{"compound": "monoclinic SnCdK2S4", "space_group": "C2, monoclinic", "method": "MACE-MPA-0 (machine-learned potential)", "lowest optical phonon at the zone centre (negative if imaginary) [cm⁻¹]": 55.57}